Simulation summary

Within r2SCAN+rVV10, Co$_2$O$_6$Te (P$\bar{3}$1m) is found to have a net moment of 0.00 μB per atom.
Within r2SCAN+rVV10, AsCu$_3$P (R$\bar{3}$m) is found to have a net moment of 0.00 μB per atom.
Bi$_{12}$Rh$_3$Ti (R$\bar{3}$) was studied in r2SCAN+rVV10, where its net moment equals 0.00 μB per atom.
CSn$_5$ (R$\bar{3}$m) was studied in r2SCAN, where its net moment equals 0.00 μB per atom.
Within r2SCAN+U, CuHfO3 (P63cm) (remark: the magnetic order is undecided) is found to have a net moment of 0.00 μB per atom.
HoMnPS (C2/m) was studied in r2SCAN+rVV10 (remark: 4f moments left out), where its net moment equals 0.00 μB per atom.
CaGeP$_2$ (I$\bar{4}$2d) was studied in r2SCAN+rVV10, where its net moment equals 0.00 μB per atom.
MoN$_4$Yb$_2$ (P2$_1$/c) was studied in r2SCAN (remark: the magnetic order is undecided), where its net moment equals 0.21 μB per atom.
AsSnSr (P4/nmm) was studied in r2SCAN, where its net moment equals 0.00 μB per atom.
Within r2SCAN+rVV10, HfS$_4$Sr$_2$ (P2$_1$/c) is found to have a net moment of 0.00 μB per atom.
Within r2SCAN, Ge$_3$N$_3$Y (C222$_1$) is found to have a net moment of 0.00 μB per atom.
Within r2SCAN, SrW5Ge3 (Pmm2) is found to have a net moment of 0.00 μB per atom.
Within r2SCAN, BY$_5$ (Pmc2$_1$) (remark: the magnetic order is undecided) is found to have a net moment of 0.51 μB per atom.
Within r2SCAN+rVV10, CrMn$_2$S$_6$Sb (P$\bar{1}$) is found to have a net moment of 0.00 μB per atom.
Within r2SCAN, Fe4Ni2Pt (P2/m) is found to have a net moment of 1.92 μB per atom.
S$_4$Se$_6$W$_3$ (C2) was studied in r2SCAN+rVV10, where its net moment equals 0.00 μB per atom.
Within r2SCAN+U, GdMo$_5$O$_8$ (P2$_1$/c) is found to have a net moment of 0.00 μB per atom.
Within r2SCAN, BaZrNbSe5 (P1) (remark: the magnetic order is undecided) is found to have a net moment of 0.01 μB per atom.
Within r2SCAN+rVV10, O$_3$SnW (R$\bar{3}$) is found to have a net moment of 0.00 μB per atom.
WNi3P4 (P21/m) was studied in r2SCAN+rVV10, where its net moment equals 0.00 μB per atom.
Within r2SCAN, Ru2Cu3 (Immm) (remark: the magnetic order is undecided) is found to have a net moment of 0.42 μB per atom.
BIr$_2$Sc$_2$ (C2/c) was studied in r2SCAN, where its net moment equals 0.00 μB per atom.
CoLa$_2$S$_5$Ti (Pmc2$_1$) was studied in r2SCAN+rVV10, where its net moment equals 0.00 μB per atom.
Within r2SCAN, C$_2$ReW (Imm2) is found to have a net moment of 0.00 μB per atom.